Simulation summary

Crystal, Case, Method, Remark, "max. Hirshfeld spin per atom (O, q = +1) [μ_B]"
N3≡Ga• + OH near the polar-face SiO2/GaN interface, "depth 0.7 Å in the GaN, Ga-polar (0001) face against SiO2, interface 1", HSE06, one site in one model; its depth differs with its charge, 0.61